Computed values

Formula  Symmetry  System  Functional  Result
FeV₁₁  #71  (001) surface plane, film 18.6 angstroms in thickness  r²SCAN+rVV10  density of states within about 0.2 eV of the Fermi energy 1.257 states/eV per atom
Sr2Pd4Zn3Al  P-4m2  Tl substituting for Al, 1 in 4  MS-PBEl  density of states within about 0.4 eV of the Fermi energy 0.401 states/eV per atom